First-principles data

| crystal | symmetry | experiment | theory | formation energy [eV per atom] |
|---|---|---|---|---|
| delta′-NbN | P63/mmc | NbN (hexagonal): formation enthalpy = -55.9 kcal/mol (298 K) | DFT (PBE) | -1.14 |